DFT results

| Compound | Space group | Case | Theory | Nearest-neighbour Ca–Sb distance, charge state 0 [angstrom] | Δr(Ca) from the lattice site, q = 0 [angstrom] | Nearest-neighbour Ca–Sb distance, charge state -1 [angstrom] | Δr(Ca) from the lattice site, q = -1 [angstrom] |
|---|---|---|---|---|---|---|---|
| tetragonal GaAlSb2 (gallium aluminum antimonide) | P-4m2, no. 115 | Ca-for-Al substitution, alloy with an ordered atomic arrangement | HSE06 | 2.92 | 2.23 | 2.92 | 2.26 |